With rev-vdW-DF2, we obtain for a freestanding sheet of WTaS₄ (Pmmn) (3L) a N(E) within ~0.2 eV of EF of 0.402 states/eV per atom.